Compound, Space group, Case, Functional, Remark, Result
Ta5Ge2As, I4/mcm, -, r2SCAN, -, ΔH_f -0.38 eV per atom
MgGe(BO3)2, "R-3, no. 148", -, HSE06, -, calculated min. direct gap 6.71 eV; calculated electronic band gap E_g with SOC included 6.55 eV
ScPt5Ge, P4/mmm, -, r2SCAN, -, ΔH_f -0.87 eV per atom
SrMnSi2, "Cmcm, no. 63", (061) slab, r2SCAN, -, surface energy 0.83 J/m^2
Cu2BeSiTe4, "I-4, no. 82", (100) slab, the study of adsorption in HSE06+D4 (starting from r2SCAN+rVV10's structures), -, HSE06+D4 adsorption energy of oxygen -1.03 eV; HSE06+D4 adsorption energy of sulfur -1.80 eV; HSE06+D4 adsorption energy difference (O minus S) 0.767 eV
Ni15Zn4Al, "P4/mmm, no. 123", -, r2SCAN, -, calculated energy band gap 0.00 eV
SrBi2O6, "P-31m, no. 162", -, PBEsol, -, net magnetization 0.00 Bohr magnetons per atom
CaMg28FeCr2O32, "Fmmm, no. 69", -, HSE06, -, ΔH_f -2.68 eV per atom
Sn5Te7, "C2/m, no. 12", C interstitial defect (C_i), r2SCAN+rVV10, with the framework broken, single-atom carbon binding energy in the host -2.73 eV
Ni5Pd7, "C2/m, no. 12", -, r2SCAN, -, net magnetization 0.57 Bohr magnetons per atom
WC-type vanadium nitride, -, (21-30) slab, PBEsol, -, surface energy 3.70 J/m^2
Hf4NbN4, "I4/m, no. 87", -, r2SCAN, -, shear elastic modulus 152 GPa; Young's modulus E 380 GPa
RhGaGe, P21/m, (100) surface, r2SCAN, -, E_ads(H) from r2SCAN 0.014 eV
CdZnGe2As4, "I-4, no. 82", -, r2SCAN, -, bulk modulus B 65 GPa
β-Zr2N2S, -, -, "the study of doping limits (r2SCAN+rVV10, against HSE06's band edges)", -, n-type doping limit (E_CBM − E_F) -1.39 eV; p-type Fermi-level pinning energy above the valence-band maximum 0.01 eV
HgGa4As4Se, "R3m, no. 160", (11-20) slab, r2SCAN+rVV10, -, surface energy 0.69 J/m^2
TlSe-type thallium indium disulfide, -, "neutral In vacancy (VIn), In-rich growth conditions", r2SCAN, -, defect formation enthalpy ΔH_f 3.90 eV
NiRhAs, "Pnma, no. 62", "(210) slab, slab: large", "BEEF-vdW, on RPBE's structures", -, "ΔE_ads of C* (DFT, BEEF-vdW) 2.40 eV; adsorption energy ΔE_ads of CH3 calculated with the BEEF-vdW functional 0.74 eV; ΔΔE_ads(C − CH3) from DFT with BEEF-vdW 1.67 eV"
AgHg3Cd8Se12, "P1, no. 1", -, r2SCANh, -, atomic volume 28.6 Å³ per atom
ZrMoN2, "Pnma, no. 62", (112) slab, r2SCAN, -, surface energy 2.01 J/m^2
Mg3HgO4, "Pmn21, no. 31", (110) slab, r2SCAN, -, surface energy 1.18 J/m^2
CoRu3, "P63/mmc, no. 194", -, r2SCAN, -, formation energy of the most stable exchange antisite pair -0.08 eV
Tl3NbSe4, "I-43m, no. 217", -, "r2SCAN, without spin-orbit coupling, over all directions", -, m_e* 1.75 m₀
BaPtIn6, "P4/mmm, no. 123", -, r2SCAN+rVV10, -, ΔH_f -0.53 eV per atom